Computed values

According to MS0, a neutral O interstitial in BaCrSeO6 (space group C2) (27-atom cell, from the pure elements) (remark: doubtful: it includes the strain energy of another functional's geometry) has a formation energy of 0.77 eV.
At the DFT (r2SCAN) level, ZnAu11Ga9Sb9 (space group P31m) shows a lattice constant a of 7.641 Å and a lattice constant c of 13.08 Å.
According to DFT-PBEsol, the As$_\text{O}$ defect in 2H-YCuO$_2$ (space group P6$_3$/mmc, hexagonal) (1 in 16) (remark: doubtful: the cell isn't fully relaxed) has a substitution energy of 5.52 eV.
At the EAM (force field) level, Ag$_3$Au$_5$Al$_6$ (space group Amm2, orthorhombic) shows a volume of 17.4 Å³/atom.
At the hybrid DFT (HSE06) level, the Nb$_8$Au (110) surface (space group I4/mmm, tetragonal) (6.8 Å film) shows a density of states within about 0.2 eV of the Fermi level of 0.888 states/eV per atom.
According to DFT-PBEsol, Gd substituting for Mo in scheelite-type SrMoO4 (space group I41/a) (1 in 4) has a lattice constant c of 11.84 Å, a mean distance from the doped site to its 4 nearest neighbours of 2.166 Å and a change in volume per atom of 2.458 %.
At the BEEF-vdW level, FeTa$_2$S$_6$ (space group Cm, monoclinic) (remark: doubtful) shows a hole mass (harmonic mean over directions) of 2.002 m_e.
At the DFT (r2SCAN) level, FePtPdNi$_5$ (space group P4/mmm, tetragonal) shows a density of states within about 0.4 eV of the Fermi level of 0.888 states/eV per atom, a spin polarisation near the Fermi level of -59.73 % and a largest spin moment on one atom of 3.195 μB.
At the DFT-PBEsol level, the Cr$_\text{Cu}$ defect in stannite-type Cu$_2$ZnGeSe$_4$ (1 in 8) (remark: doubtful: the moment doesn't fit the electron count, so bands are partly filled on this k-mesh) shows a calculated gap between filled and empty levels of 0.000 eV.
At the DD-r²SCANH level, Mg$_2$C$_3$ (space group Pnnm, orthorhombic) shows a calculated widest gap near the Fermi level of 3.054 eV and a calculated gap between filled and empty levels of 3.054 eV.
According to hybrid DFT (HSE06), the Sb$_\text{Y}$[0] defect (next to 1 Ge, 2 Sb and 3 Se) in Y$_6$Ge$_2$SbSe$_3$ (space group P$\bar{1}$, triclinic) (36-atom cell, from the pure elements) (remark: doubtful: it includes the strain energy of another functional's geometry) has a formation energy of 3.43 eV.
According to SevenNet-0 (machine-learned potential), La$_2$AgAs$_2$S (space group C2/m, monoclinic) has an elastic Debye temperature of 203.6 K.